Calculated properties

Bi3SbS6 in P21/m, (10-1) surface by r2SCAN+rVV10 → surface formation energy 0.35 J m⁻²
Lu<sub>2</sub>RhHg intermetallic in P4/mmm, (1 0 3)-oriented surface by r²SCAN → surface formation energy 1.21 J m⁻²
Ba2MgF6 in I4/mmm, (102) surface by r²SCAN (remark: perhaps lowered by a distortion) → surface formation energy 0.63 J m⁻²
yttrium iridium boride (Y<sub>2</sub>Ir<sub>5</sub>B<sub>4</sub>) in Fmmm, (1 3 3)-oriented surface by r²SCAN → surface formation energy 2.11 J m⁻²
BiInS2 in P21/m, (11-1) surface by r2SCAN+rVV10 → surface formation energy 0.29 J m⁻²
AgCuHgGeS<sub>4</sub> in I-4, (1 0 3)-oriented surface by r2SCAN+rVV10 → surface formation energy 0.55 J m⁻²
cesium praseodymium scandium oxide (Cs<sub>24</sub>Pr<sub>7</sub>ScO<sub>24</sub>) in Cm, (0 1 0)-oriented surface by r²SCAN (remark: perhaps lowered by a distortion) → surface formation energy 0.26 J m⁻²
ScSn7O16 in Immm, (100) surface by r²SCAN → surface formation energy 1.24 J m⁻²
Ca<sub>7</sub>MgZr<sub>8</sub>(BO<sub>3</sub>)<sub>16</sub> in R-3, (10-14)-oriented surface by r²SCAN → surface formation energy 0.94 J m⁻²
FeCd<sub>3</sub>In<sub>8</sub>Sn<sub>4</sub>As<sub>16</sub> in I-4m2, (1 1 6)-oriented surface by r2SCAN+rVV10 → surface formation energy 0.77 J m⁻²
DyIr2Si2 in I4/mmm, (105) surface by r²SCAN → surface formation energy 1.92 J m⁻²
SrNi2Si2N in I4/mmm, (001) surface, no spin by r²SCAN → surface formation energy 1.50 J m⁻²
Tl<sub>2</sub>(IO<sub>3</sub>)<sub>3</sub> in P-1, (1 0 -1)-oriented surface by r²SCAN → surface formation energy 0.32 J m⁻²
magnesium copper arsenide (MgCuAs) in Pnma, (1 0 0)-oriented surface by PBEsol → surface formation energy 0.90 J m⁻²
yttrium iridium germanide (Y<sub>2</sub>Ir<sub>2</sub>Ge) in C2/c, (0 0 1)-oriented surface by r²SCAN → surface formation energy 1.44 J m⁻²
V<sub>20</sub>BeSi<sub>4</sub>C<sub>7</sub> in Cmm2, (1 3 0)-oriented surface by r²SCAN → surface formation energy 3.14 J m⁻²
Ba<sub>3</sub>Sb<sub>2</sub>O<sub>8</sub> in R-3m, (0001)-oriented surface by r²SCAN → surface formation energy 0.67 J m⁻²
sodium oxide (Na<sub>2</sub>O<sub>2</sub>) in Immm, (1 1 0)-oriented surface by r²SCAN → surface formation energy 0.47 J m⁻²
sodium gallium germanide (NaGa<sub>3</sub>Ge) in I4mm, (0 0 1)-oriented surface by r2SCAN+rVV10 → surface formation energy 0.90 J m⁻²
Sr<sub>2</sub>SBr<sub>2</sub> in P-3m1, (0001)-oriented surface by r2SCAN+rVV10 → surface formation energy 0.09 J m⁻²
Na2Sn2Se3 in I213, (332) surface by r2SCAN+rVV10 → surface formation energy 0.41 J m⁻²
SiCCl3F3 in P21/c, (111) surface by r²SCAN → surface formation energy 0.02 J m⁻²
lithium strontium niobium oxide (Li<sub>2</sub>Sr<sub>2</sub>Nb<sub>3</sub>O<sub>10</sub>) in I4/mmm, (1 0 3)-oriented surface by r²SCAN → surface formation energy 1.18 J m⁻²
rock-salt LaSb, (1 0 0)-oriented surface by LDA → surface formation energy 0.64 J m⁻²